With DFT (PBEsol), we obtain for the neutral point defect Sn_Cl in rhombohedral Cl3RbSn in R-3 (30-atom cell, from the pure elements) a formation energy of 4.44 eV. Calculations on monoclinic CdO3Zn2 in Pm with HSE06 hybrid DFT yield a calculated widest gap near the Fermi level of 1.706 eV and a calculated gap between filled and empty levels of 1.706 eV.